Computed values

Compound, Case, Functional, Mean Bader charge per adsorbate (23.2 per nm²) [e]
Al/Sc-terminated Al₃Sc(111) with an adlayer of H atoms, 1.16 nm² cell, rev-vdW-DF2, -0.76